Al2CoCr (P4/mmm, No. 123) was studied in DFT-r2SCAN, where its bulk modulus equals 127 GPa.
BCo (Pnma, No. 62) was studied in r²SCAN, harmonic, where its lowest optical phonon at Γ (negative if imaginary) by r2SCAN equals 202 cm⁻¹, its highest phonon at Γ without the LO shift by r2SCAN equals 735 cm⁻¹, its lowest phonon among the waves that double the cell (negative if imaginary) by r2SCAN equals 137 cm⁻¹, its most imaginary phonon (negative, or 0 if there is none) by r2SCAN equals 0 cm⁻¹, its top of the phonon spectrum by r2SCAN equals 789 cm⁻¹ and its mean phonon frequency by r2SCAN equals 418 cm⁻¹.
ZrRu2O7 (P21/c) was studied in r²SCAN+rVV10, where its density equals 6.18 g/cm³, its energy above competing phases equals 36 meV/atom and its cohesive energy equals 5.79 eV/atom.
Within DFT-r2SCAN, Ge3N4Y2 (P2_1, No. 4) is found to have a density of 5.29 g/cm³, an energy above competing phases of 265 meV/atom and a cohesive energy of 5.01 eV/atom.